| formula | space group | system | method | remark | result |
|---|---|---|---|---|---|
| Mg3BN3 | P4/mmm | (110)-oriented surface, film 6.5 angstroms in thickness | HSE | - | electron affinity 2.8 eV |
| WVS4 | Pmma | sheet, 1 layer | r2SCAN+D3(BJ) | - | energy of cleavage 0.5 J m⁻² |
| NiSn2 | Fm-3m | neutral V_Ni defect, supercell size: 24 atoms, chemical potential limit: Ni-rich | rev-vdW-DF2 | doubtful: it includes the strain energy of another functional's geometry | formation energy E_f 0.8 eV |
| Al3As2Sb | Pmn21 | (100) surface, 12.4 Å film | r2SCAN+rVV10 | - | IP 5.4 eV |
| La2Fe2Al2C | C2/m | (010)-oriented surface, film 8.4 angstroms in thickness | r²SCAN | - | surface energy σ 1.7 J m⁻² |
| Ti5Co3 | P63/mcm | neutral Ti vacancy (8-fold site), 32-atom cell, Co-rich | MACE-MPA-0 (machine-learned potential) | - | formation energy E_f 1.2 eV |
| BaMgAgGe2 | I-4m2 | Zn_Ge defect, 1-in-18 replacement | optB88-vdW | doubtful: it includes the strain energy of another functional's geometry | substitution energy E_sub 0.3 eV |
| W2Mo | Cmmm | neutral W vacancy (next to 4 Mo and 4 W), 24-atom cell | r2SCAN-L | - | N(E) within ~0.4 eV of E_F 0.594 states/eV per atom |